Calculated properties

- InAl5N5Sb (P3m1), -2% biaxial strain in the (0001) plane: DFT-PBEsol a-axis length 3.104 Å, c-axis lattice parameter 18.92 Å, volumetric mass density 4.646 g/cm3, mean nearest-neighbour distance 1.979 Å, minimum distance from Sb to its nearest neighbors 2.851 Å, maximum first-shell bond length around antimony 3.597 Å